First-principles data

PBEsol on HSE06 geometries gives Mn_Zr in baddeleyite (zirconium dioxide) (charge -1, spin 2, about C1 symmetry, nucleus: Zr with 7 O at 2.06 to 2.31 Å, 3.3 Å from the atom with the most spin) (remark: hardly checked against measurements for such a metal; the isotropic part is numerically unsure by about 3 MHz; the isotropic part lacks core polarization) a ⁹¹Zr isotropic hyperfine coupling constant of -2.21 MHz.
r2SCAN on HSE06 geometries gives F on O's site next to interstitial H in ZrSiO4 in I41/amd (charge +1, spin 1/2, about C1 symmetry, nucleus: Zr with 7 O at 2.12 to 2.49 Å and 1 F at 2.35 Å, with the most spin) (remark: hardly checked against measurements for such a metal; this charge is never the stable one; much of the isotropic part may be the PAW potential's error; the isotropic part is numerically unsure by about 3 MHz; the orbital term is left out, and may be large; the isotropic part lacks core polarization; in a test radical the isotropic part was over 25% off the all-electron value) a ⁹¹Zr isotropic hyperfine coupling constant of 178 MHz.
PBEsol on HSE06 geometries predicts that Mn_Hf in ordered Hf0.5Zr0.5O2 in Pc, #7 (polar orthorhombic phase, Hf and Zr in alternate (001) planes, charge +1, spin 2, about C1 symmetry, nucleus: Zr with 7 O at 2.02 to 2.33 Å, 3.28 Å from the atom with the most spin) (remark: hardly checked against measurements for such a metal; a state with opposed spins is lower; the ground state is unsure; the isotropic part is numerically unsure by about 3 MHz; the isotropic part lacks core polarization) has a ⁹¹Zr isotropic hyperfine coupling constant of -4.34 MHz.
PBEsol on HSE06 geometries predicts that the O_i–Zr_Si center in low quartz (silica) (charge -1, spin 1/2, about C1 symmetry, nucleus: Zr with 5 O at 1.95 to 2.06 Å, part of the defect, 2.06 Å from the atom with the most spin) (remark: the isotropic part is numerically unsure by about 3 MHz; the isotropic part lacks core polarization) has a ⁹¹Zr isotropic hyperfine coupling constant of 18.9 MHz.